Calculated properties

amorphous SiO₂ surface bearing 4.1 OH groups per nm², reaction OH* + Si(OH)(OtBu)3 → C12H27O4Si* + H2O (Si(OH)(OtBu)3 = tris(tert-butoxy)(hydroxy)silane) at a full inhibitor layer of (dimethylamino)trimethylsilane (bound by SiMe3(NMe2) + H* → SiC3H9* + C2H7N; 2.8 per nm²), less one molecule per cell,, 1.45 nm² cell by r²SCAN+rVV10 (remark: one patch of a glass that a learned potential made; the slab has a lower form) => Bader net atomic charge of the reacting Si at the saddle point 3.34 e, Bader net atomic charge of the reacting H at the saddle point 0.64 e
amorphous HfO2 with 6.7 OH per nm², reaction [C5H13O2Si]* + MoCl5 → Cl* + [C5H13O2Si]MoCl4* at a full inhibitor layer of trimethoxy(propyl)silane (bound by Si(nPr)(OMe)3 + H* → SiC5H13O2* + CH4O; 2.5 per nm²), 1.19 nm² cell by HSE06-D3(BJ)//r²SCAN+rVV10 (remark: not checked against measurements; an unconfirmed saddle; its electronic state is in doubt; one patch of a glass that a learned potential made) => ETS relative to the separated reactants 0.52 eV, activation barrier from the adsorbed state 1.10 eV